Calculated properties

At the DFT-PBEsol level, Ti₅AlSb₂ in I4/mcm shows a stiffness matrix element C33 of 219.7 GPa, a stiffness matrix element C44 of 53.13 GPa, a ν_VRH of 0.270, an aggregate compressional wave velocity VP of 5.998 km/s, a polycrystalline shear wave velocity of 3.367 km/s and a Debye temperature from elastic wave velocities of 430.9 K.
According to TASK, a Nb-for-U substitution in K₄BaU₃O₁₂ in Im3̄m (substitution level 1/6) has a total spin moment per cell of 1 μB and a maximum spin magnetic moment on a single atom of 0.175 μB.
According to DFT-PBEsol, ZrTi₃NbN₅ in R3m has a DOS near EF (about ±0.4 eV) of 0.402 states/eV per atom.
At the SCAN+rVV10 level, the (100) surface of TlAlPo2 in I4/mcm (8.6 Å film) shows a theoretical minimum direct band gap of 0.724 eV.
According to DFT-PBEsol, a Ti-for-Mo substitution in scheelite-type strontium molybdate(VI) in I4₁/a (substitution level 1/4) has a total spin moment per cell of 2 μB and a maximum spin magnetic moment on a single atom of 0.390 μB.
According to HSEsol, the (100) surface of TaFe2Pt in I-4m2 (5.6 Å film) (remark: doubtful: it includes the strain energy of another functional's geometry) has a surface energy σ of 2.69 J/m^2.
According to DFT (LDA), Co₂Ni₃Al₃ in Amm2 has a magnetic moment per atom of 0.12 μB/atom.
At the HSEsol+SOC level, the (010) surface of InAl4P4As in Imm2 (7.9 Å film) (remark: doubtful: it includes the strain energy of another functional's geometry) shows a surface energy σ of 0.93 J/m^2.
According to r2SCAN+rVV10, Ni₃In₄ in C2/m (remark: doubtful: it includes the strain energy of another functional's geometry) has a heat of formation of -0.13 eV/atom.
At the DFT-HSE06 level, Sc₁₀C₂NCl₁₅ in P1 shows a DOS near EF (about ±0.4 eV) of 0.271 states/eV per atom.
At the DFT-PBEsol level, Ti₄Ta₂C₅(110) in C2/m (d_slab = 13.3 Å) shows a work function of 3.08 eV.
At the r2SCAN+D3(BJ) level, a neutral Se-on-Te antisite (site 2 of 3) in Ga8Te3Se5 in Pm (32-atom cell) shows an average outward displacement of the defect's nearest neighbors of -0.053 Å and a maximum host-atom displacement of 0.079 Å.
At the DFT-PBEsol level, a Sn-for-As substitution in Nb₃AsTe₃ in P6₃/m (substitution level 1/6) shows a DOS near EF (about ±0.4 eV) of 0.435 states/eV per atom.
At the DFT-PBEsol level, Ga₃P₂As(010) in Cc (d_slab = 17.5 Å) shows an IP of 5.13 eV.
At the MACE-MPA-0 (machine-learned potential) level, a neutral Y vacancy (7-fold site) in Y₃NbO₇ in C222₁ (supercell size: 44 atoms, reference: pure elements) shows an energy of formation of 11.59 eV.
According to DFT-r2SCAN, Cd₃HgSeTe₃ in Cm has a directionally averaged hole effective mass (harmonic mean) of 0.149 m_0.